Computed values

Q: What does r²SCAN give for Al3NiMg3Si2 (P-62m, No. 189)?
A: The elastic tensor component C11 is 164 GPa, the elastic tensor component C12 is 51.3 GPa, the elastic tensor component C13 is 57.2 GPa, the elastic tensor component C33 is 136 GPa and the elastic tensor component C44 is 57.8 GPa.